the gas-phase reaction AsCl2(SMe) → AsCl2 + SMe | CCSD(T)//PBE0-D3(BJ) (remark: not checked against measurements) | bond dissociation energy at 298 K (as an enthalpy) 238.3 kJ mol⁻¹